Computed values

RPBE//rev-vdW-DF2 run on *CH3N(CH3)CH2CH → *CH3N(CH3)CHCH + *H on NiAl(100) (Al-terminated) finished: activation barrier from the adsorbed reactant = 0.96 eV
G0W0@ωB97X-D3(BJ)//ωB97X-D3(BJ) run on gaseous InF(NH2), name: amidofluoroindium (remark: not checked against measurements) finished: binding energy of occupied level 1 (counted from the highest, with levels of like energy grouped) = 8.9 eV, binding energy of occupied level 2 (counted from the highest, with levels of like energy grouped) = 10.0 eV, binding energy of occupied level 3 (counted from the highest, with levels of like energy grouped) = 10.6 eV, binding energy of occupied level 4 (counted from the highest, with levels of like energy grouped) = 12.5 eV, binding energy of occupied level 5 (counted from the highest, with levels of like energy grouped) = 12.9 eV, binding energy of occupied level 6 (counted from the highest, with levels of like energy grouped) = 13.3 eV
LC-ωPBE-D3(BJ)/SMD//B3LYP-D4 run on aqueous cleavage of the Si-C bond of SiF3-CH2SiH3 (a cluster model of SiC or SiCO) by water (helped by NH3), 3 additional explicit H₂O, etchant at 1 mol L⁻¹, associative reaction path (remark: this method missed its lab check) finished: Gibbs energy barrier at 25 °C (largest rise from the reactants or any minimum reached first) = 135.2 kJ/mol, log10 of the Eyring rate per bond in s⁻¹ (25 °C, 1 mol/L of etchant) = -10.9
rev-vdW-DF2//r2SCAN+rVV10 run on hydroxylated m-HfO2(-111) (2.3 terminal OH nm⁻², 2.3 bridging OH nm⁻²), reaction O-H* + InCp → O-In* + CpH (first ligand exchange), simulation cell of area 1.31 nm² (remark: not checked against measurements; other bonds change too) finished: reaction energy (from the separated reactants to the separated products) = -0.01 eV, reaction energy (from the separated reactants to the adsorbed products, before desorption) = -0.50 eV, desorption energy of the gaseous product = 0.49 eV
ωB97M-V with measured sublimation enthalpies and rev-vdW-DF2's formation energy of the solid run on reaction Ti(N(CH3)2)3Cp(g) + [AlCl3]2(g) + 3 H2(g) → TiAl(s) + AlCp(g) + 3/2 HN(CH3)2(g) + 3/2 CH3NCH2(g) + 6 HCl(g) (remark: this method missed its lab check) finished: reaction enthalpy at 298 K = 10.58 eV
HSE06 run on Mg on Hf's site near the interface of monoclinic HfO2(001) on amorphous SiO2, in monoclinic HfO2, 1.2 Å from interface 2, at a 7-O coordinated site (remark: one site in one model; a metastable level; involves a charge at which the stack's own anions bond to each other; this method missed its lab check; includes rebonding) finished: vertical level above valence band of monoclinic HfO2 (charge +2 to +1) = 5.44 eV, relaxation energy after the vertical transition (charge +2 to +1) = 3.83 eV, mass-weighted displacement ΔQ between the charge states (+2/+1) = 8.6 amu^½ Å
r2SCAN run on hafnium metal (Hf) in P6_3/mmc, #194, interstitial carbon, C at its preferred site, with 6 Hf in its coordination shell finished: Bader charge of C = -2.22 e, Bader volume of C = 13.0 Å³
HSE06 ΔSCF on r2SCAN+rVV10 geometries run on AlN(0001) with 0.75 F per top-layer Al atom, Zr atom (bonded to 4 Cl, and to 2 F of the surface) of intact adsorbed ZrCl4, θ = 1.00 nm⁻² (remark: its lab check passed, but had no case like this; the slab has an unscreened polarization field; the slab's own field lowers the top's lines by roughly 0.55 eV against the substrate's; its calibration, in a metal, may not carry over; a bond of the surface opens; less sure for a transition metal in a compound) finished: core-level Zr 3d5/2 binding energy (from the vacuum level of the adsorbate-free surface, calibrated to one measured line) = 189.27 eV
r2SCAN+rVV10//rev-vdW-DF2 run on the reaction WCl6(g) + 3 HCHO(g) → W(s) + 3 CO(g) + 6 HCl(g) (remark: this method missed its lab check, putting depositions too far uphill) finished: electronic reaction energy = 2.53 eV, reaction free energy with each gas at 1 bar (200 °C) = -1.34 eV, reaction free energy with each gas at 1 bar (300 °C) = -2.04 eV, reaction free energy with each gas at 1 bar (400 °C) = -2.74 eV
r2SCAN-D4//ωB97X-D3(BJ) run on the reactant complex of the gas-phase ligand exchange ReF6 + AlCl3 → ReClF5 + AlCl2F, doublet (remark: not checked against measurements; strong spin-orbit coupling is left out) finished: enthalpy at 298 K relative to the separated reactants = -45.8 kJ/mol
ωB97M-V//ωB97X-D3(BJ) run on gas-phase dissociation Zr(NHMe)(NMe2)3⁺ → Zr(NMe2)3 + NHMe⁺ (rearranged) (remark: not checked against measurements) finished: dissociation energy at 0 K = 3.14 eV
harmonic transition-state theory on optB88-vdW//rev-vdW-DF2 run on reaction Ti(N(CH3)2)2Cl2* → Ti(CH3NCH2)(N(CH3)2)Cl2* + H* on Al-terminated Al3Ti(110) precovered with 7.1 CH3 per nm², A = 1.4 nm² (remark: the same calculation in rev-vdW-DF2 missed its lab check on clean surfaces' barriers; the layer has a lower arrangement that the search missed; the program warned about an electronic state; the search may have missed a lower arrangement of the layer; the layer is metastable; may be too fast, as any rise to the separated fragments isn't counted) finished: log10 of the reaction probability per collision from the gas (300 °C, if the layer doesn't block it) = -15.7
r2SCAN+rVV10 run on adsorbate-free β-Si3N4(0001), surface N atom (bonded to 2 Si, and to Ga of the adsorbate; 0.3 Å below the adsorbate-free surface's top heavy atom; one of 3 alike) beside reacted GaEt3 (split into C2H5Ga (on N) and 2 × C2H5 (on Si)), θ = 0.67 nm⁻² (remark: the surface is metastable, as it has a lower form; other products may be lower) finished: shortest bond length N-Si = 1.71 Å, longest bond length N-Si = 1.74 Å, bond length N-Ga (to the adsorbate) = 2.01 Å
RPBE//rev-vdW-DF2 run on decomposition of chemisorbed or physisorbed HfH(NH2)F to surface-bound HfH(NH2) and F on Hf/N-terminated HfN(100) finished: activation barrier from the adsorbed reactant = 1.03 eV
r2SCAN + T-matrix and Boltzmann transport run on 4H-carborundum in P6_3mc, #186, iron substitutional on carbon, 4H polytype, quasi-cubic (k) C site, charge state +1, 1 unpaired electron, Fe relaxed off-site into an interstitial-beside-vacancy configuration, no free-carrier scattering, 1×10²⁰ cm⁻³, direction-averaged (remark: this method missed its lab check on dopants that give free carriers; the defect's scattering is probably a little low; leaves out scattering by the defect's spin or reorientation; may not be converged in the phonon mesh) finished: lattice thermal conductivity at 200 K = 241 W/(m K), lattice thermal conductivity at 400 K = 109 W/(m K), lattice thermal conductivity at 600 K = 76.5 W/(m K)
optB88-vdW//rev-vdW-DF2 run on dissociation of adsorbed SiBr3I into adsorbed SiBr3 and I on Si/Ti-terminated C54 TiSi2(131) (a < b < c setting) (remark: the same calculation in rev-vdW-DF2 missed its lab check; an adsorbate has partly split; it probably has a faster way to split; no saddle, as the path falls straight to the products; the top lies below the separated reactants or products) finished: energy of the proposed path's top above the adsorbed reactant = -0.08 eV
r2SCAN+rVV10 run on Si-doped layered hexagonal AlN with charge-compensating cation vacancies (Si on 6.25%, vacancies on 2.08% of cation sites), layers held flat, in-plane cell vectors of the wurtzite phase's (0001) plane scaled by +1% biaxial strain, one special quasi-random Al44Si3N48 cell finished: mean Bader charge of Al = 2.53 e, mean Bader charge of Si = 3.19 e, mean Bader charge of N = -2.52 e
HSE06-D3(BJ) on r2SCAN+rVV10 geometries run on one Se atom on suspended h-BN monolayer with 6 O atoms substituted at the rim of a four-atom vacancy made of one N and its three neighbours (remark: r2SCAN+rVV10 missed the one such barrier measured; partly strain, at r2SCAN+rVV10's lattice constant) finished: energy relative to the free atom (at the transition state for passing through) = 1.16 eV, energy relative to an adatom on the pristine sheet (at the transition state for passing through) = 1.64 eV
r2SCAN+rVV10 run on (2×1)-reconstructed Ge(100) surface with each dimer atom capped by a single H, etch step (*Ge)2GeH2 + H(g) → (*Ge)GeH3 + *Ge• (H• breaking the Ge-Ge back bond; once the site has reacted with 1 H2), in-plane cell area of 1.28 nm² finished: length of the new Ge-H bond in the product = 1.54 Å
r2SCAN run on ZrC in Fm-3m, Sb migration by the vacancy mechanism, on C's site, paired with a vacancy of C (remark: this method missed its lab check) finished: activation energy of diffusion at a fixed vacancy concentration = 3.27 eV
r2SCAN run on columbium carbide (NbC) in Fm-3m, #225, interstitial vanadium diffusion finished: Bader charge of V (at the transition state) = 1.00 e, magnetic moment of V (at the transition state) = 0 μB, relaxation volume (at the transition state) = 19.2 Å³, shortest V-C distance (at the transition state) = 1.88 Å, shortest V-Nb distance (at the transition state) = 2.05 Å
PBEsol run on α-cristobalite SiO2(101) surface with 4.9 single silanol groups per nm², band of the symmetric Si-C stretch of CH3 bonded to Si (mixed with the symmetric Si-O stretch of O bonded to two Si; one mode per cell) at the reacting site before the step O-SiMe3* + AlMe2(OiPr) → O-AlMe(OiPr)* + SiMe4 (earlier: SiMe3(NMe2) binds at O-H and loses NMe2 as HNMe2), simulation cell of 1.6 nm² finished: mean length of the stretching bonds = 1.864 Å
r2SCAN run on Si(100)-(2×1), with one F on each dimer atom, one impact of a neutral 25 eV Kr atom, incident along the normal, on a line that passes 1.31 Å from Si 2.5 Å below the top and 0.63 Å from Si 3.9 Å below the top, slab at 0 K (remark: not checked against measurements; one trajectory, not a mean) finished: lasting energy change (of the relaxed slab holding the Kr and whatever left it, at rest, over the untouched slab and the free projectile) = 6.63 eV
r2SCAN run on monoclinic ZrO2(010) sandwiched between TiN(001) electrodes with an excess of 5.5 O atoms/nm², added B atom (bonded to 2 O at 1.35 Å and 1 N at 1.44 Å; 1.2 Å outside the electrode's outer plane) at interstitial B (1.2 Å outside the electrode's outer plane) in a stack (remark: one small model of the interface; includes a wider rearrangement of the stack) finished: Bader charge of B (ground state) = 2.37 e
LDA on rescaled PBEsol geometries run on elemental tantalum (Ta) in Im-3m, #229, kink in the [1-11]-oriented step on the (110) surface, kinked vicinal slabs (13 11 -4) and (11 7 -2) without reconstruction, 9.5 and 7.6 Å between kinks, 9.6 and 9.0 Å terraces, both kink types averaged (remark: the same calculation in r2SCAN+rVV10 missed its lab check; not converged with the slab's thickness or the k-mesh) finished: kink formation energy = 176 meV, mean distance between thermal kinks (estimated at 25 °C for independent kinks) = 130 nm, mean distance between thermal kinks (estimated at 200 °C for independent kinks) = 11 nm, mean distance between thermal kinks (estimated at 400 °C for independent kinks) = 3.2 nm
PBEsol run on lithium- and yttrium-codoped wurtzite ZnO, with 8.33% and 8.33% of cation sites occupied, respectively, no applied stress, one SQS realization with cell contents Zn40Li4Y4O48, uniformly poled (one domain) (remark: not checked against measurements) finished: piezoelectric constant e33 = 1.52 C/m², piezoelectric constant e31 = -0.70 C/m², piezoelectric constant e15 = -0.50 C/m², piezoelectric constant e31,f of a clamped film = -1.62 C/m²
r2SCAN run on one Cl atom replacing one O atom in amorphous In-Ga-Zn oxide (In:Ga:Zn atomic ratio 5:1:6), O site, pre-defect bonds to In of 2.14/2.20/2.21 Å, E_F = E_C, vs. ½Cl2 and ½O2 (remark: a learned potential made the glass; not checked against measurements; one site in one model; includes a lasting rearrangement of the glass) finished: formation energy (charge +1) = 0.59 eV
r2SCAN+rVV10 run on undercoordinated Ge atom (three bonds to Si, one dangling bond) near the boundary between SiO2 and the (001) surface of relaxed Si0.75Ge0.25, 0.5 Å into the Si0.75Ge0.25 from interface 2, total charge 0, reaction: Ge• + H2O → Ge-OH + H (remark: one path at one site in one model; the released atom ends up bonded, not free; the reactants have a lower arrangement; not checked against measurements) finished: forward barrier = 0.94 eV, reaction energy (final less initial state) = 0.28 eV
DD-PBE0 on HSE06 geometries run on HfZrO4 in Pc, Ti on Hf's site next to Y on Zr's site, polar orthorhombic phase, Hf and Zr in alternate (001) planes, charge 0, spin 1/2, about C1 symmetry, nucleus: Zr with 7 O at 1.98 to 2.29 Å, 3.15 Å from the atom with the most spin (remark: not checked against measurements; a lower, rearranged state exists) finished: quadrupole coupling eQVzz/h of ⁹¹Zr = -39.0 MHz
rev-vdW-DF2 run on HCHO* dissociation to CH2* + O* on N(CH3)2/Mo(110) with 4.5 N(CH3)2 species/nm², A = 1.12 nm² (remark: not checked against measurements; the layer rearranges into a higher form than its reference, and a lower one may exist) finished: reaction energy (each species adsorbed separately) = -1.65 eV
r2SCAN-D4/SMD//B3LYP-D4 with no outer waters and a literature proton hydration energy run on the aqueous equilibrium [Fe(NO3)(H2O)5]⁺ ⇌ [Fe(NO3)(OH)(H2O)4] + H⁺, ligand, in any protonation state: nitrate (remark: the same calculation in ωB97M-V/SMD missed its lab check; the method's mean absolute error on like measurements is 4.0 log units) finished: pKa at 25 °C = 7.9
B3LYP-D4/C-PCM run on TS1 for aqueous acid hydrolysis of the Si-N bond in the silicon nitride cluster Si(OH)3-NHSiH3 with H3O⁺, 4 further explicit waters, etchant at 1 mol/L, associative path; at this point: Si-O forms finished: Si-N distance (bond to the leaving group) = 1.889 Å, magnitude of the imaginary frequency = 140 cm-1, Si-O distance (forming bond) = 2.331 Å, angle between the forming bond and the bond to the leaving group = 174 degrees